* vapor-phase exchange reaction of SiH(CH$_3$)$_2$(N(CH$_3$)$_2$) with SiH$_4$ producing SiH$_2$(CH$_3$)(N(CH$_3$)$_2$) and SiH$_3$CH$_3$: PBE0-D3(BJ)//ωB97X-D3(BJ) (remark: not checked against measurements) H(TS) − H(separated reactants) at 298 K on the singlet (S = 0) surface 238.9 kJ mol⁻¹